Calculated properties

Crystal  Space group  Method  Hole mass along the b-axis [m₀]  mh* along c [m₀]  a-axis hole effective mass [m₀]
RbKMnO₄  #62  r²SCAN+U  3.0  12  15